First-principles data

BaBi2O4 (C2/m), gap: own, wavelength: 532, pitch: 239, height: 266 / r²SCAN, with independent particles / film n at 532 nm: 2.23 / extinction coefficient κ of the film at a wavelength of 532 nm: 0.00
Sr2Bi4Ti5O18 (Aea2), gap: own, wavelength: 532, pitch: 239, height: 266 / r²SCAN with the gap of HSE06, with independent particles / film n at 532 nm: 2.40 / extinction coefficient κ of the film at a wavelength of 532 nm: 0.00